Calculated properties

Q: What does B3LYP-D4/C-PCM give for the intermediate along the hydrolytic pathway breaking the In-As bond of In(OH)$_2$(H$_2$O)-AsH$_2$ (cluster model for InAs) by water in aqueous medium (6 further explicit waters, in pure water, hydrolysis; at this point: with the bond whole and no new group other than water on the metal)?
A: The In–As distance to the leaving group is 2.807 angstrom.